formula, symmetry, case, theory, remark, result
Mo2N, No. 136, -, GGA-PBEsol, -, "resistivity times mean free path, ρλ (along c) 7.630 10⁻¹⁶ Ω m²"
TaVMoC2, No. 160, -, r²SCAN, -, "resistivity times mean free path, ρλ (along c) 6.943 10⁻¹⁶ Ω m²"
rock-salt ZrC, -, +1.5% biaxial strain in the (001) plane, GGA-PBEsol, -, "resistivity times mean free path, ρλ (along c) 32.64 10⁻¹⁶ Ω m²; energy relative to the unstrained cell 9.411 meV/atom; mean in-plane stress, positive in tension 7.664 GPa"
Ta3TiC2, P3m1, -, GGA-PBEsol, -, "resistivity times mean free path, ρλ (along c) 13.31 10⁻¹⁶ Ω m²"
niccolite (NiAs), -, +1% biaxial strain in the (0001) plane, GGA-PBEsol, -, "resistivity times mean free path, ρλ (along c) 8.000 10⁻¹⁶ Ω m²; energy relative to the unstrained cell 2.076 meV/atom; mean in-plane stress, positive in tension 2.316 GPa"
Al3N2As, No. 156, -, GGA-PBEsol, -, "resistivity times mean free path, ρλ (along c) 23.24 10⁻¹⁶ Ω m²"
MoRuN, No. 129, -, r²SCAN, -, "resistivity times mean free path, ρλ (along c) 15.38 10⁻¹⁶ Ω m²"
ε-TaN, No. 189, at 6 GPa, GGA-PBEsol, -, "resistivity times mean free path, ρλ (along c) 36.41 10⁻¹⁶ Ω m²"
CaGaN, No. 129, -, r²SCAN, -, "resistivity times mean free path, ρλ (along c) 105.8 10⁻¹⁶ Ω m²"
YAgSn, No. 186, -, GGA-PBEsol, -, "resistivity times mean free path, ρλ (along c) 117.1 10⁻¹⁶ Ω m²"
Ti2ZrC3, P-3m1, -, GGA-PBEsol, -, "resistivity times mean free path, ρλ (along c) 21.98 10⁻¹⁶ Ω m²"
TiTaAg2, No. 187, -, GGA-PBEsol, -, "resistivity times mean free path, ρλ (along c) 14.74 10⁻¹⁶ Ω m²; Poisson's ratio (Hill average) 0.358; longitudinal speed of sound in a polycrystal 4.322 km/s; transverse speed of sound in a polycrystal 2.032 km/s; elastic Debye temperature 266.1 K"
Ta2Si, I4/mcm, at 16 GPa, GGA-PBEsol, -, "resistivity times mean free path, ρλ (along c) 14.59 10⁻¹⁶ Ω m²"
TiPtCoAl, P4mm, -, GGA-PBEsol, -, "resistivity times mean free path, ρλ (along c) 32.69 10⁻¹⁶ Ω m²"
RuTi2C2N, No. 164, on the lattice of HfTi2C2N, GGA-PBEsol, -, "resistivity times mean free path, ρλ (along c) 6.763 10⁻¹⁶ Ω m²"
TiTaAl2, P4/mmm, -, r²SCAN, -, "resistivity times mean free path, ρλ (along c) 11.52 10⁻¹⁶ Ω m²"
LaIrSi3, I4mm, "+2% biaxial strain in the (001) plane, other dimensions held", GGA-PBEsol, -, "resistivity times mean free path, ρλ (along c) 18.09 10⁻¹⁶ Ω m²; energy relative to the unstrained cell 12.73 meV/atom; mean in-plane stress, positive in tension 5.507 GPa"
TiMo2, I4/mmm, -, r²SCAN, doubtful, "resistivity times mean free path, ρλ (along c) 15.10 10⁻¹⁶ Ω m²"
Hf2ZrC3, P-3m1, on the lattice of Hf2TiC3, GGA-PBEsol, -, "resistivity times mean free path, ρλ (along c) 26.38 10⁻¹⁶ Ω m²"
RuO2, P42/mnm, -0.5% uniaxial strain along [001], r²SCAN, -, "resistivity times mean free path, ρλ (along c) 14.43 10⁻¹⁶ Ω m²; energy relative to the unstrained cell 0.373 meV/atom; uniaxial stress, positive in tension -2.147 GPa"
Zr2TiC3, No. 164, -, GGA-PBEsol, -, "resistivity times mean free path, ρλ (along c) 27.09 10⁻¹⁶ Ω m²"
MgCNi3, No. 221, -1% biaxial strain in the (001) plane, GGA-PBEsol, -, "resistivity times mean free path, ρλ (along c) 10.88 10⁻¹⁶ Ω m²; energy relative to the unstrained cell 2.645 meV/atom; mean in-plane stress, positive in tension -4.114 GPa"
CaNi2Si2, I4/mmm, -, r²SCAN, -, "resistivity times mean free path, ρλ (along c) 11.31 10⁻¹⁶ Ω m²"
TaMo3, P4/mmm, -, GGA-PBEsol, -, "resistivity times mean free path, ρλ (along c) 7.126 10⁻¹⁶ Ω m²"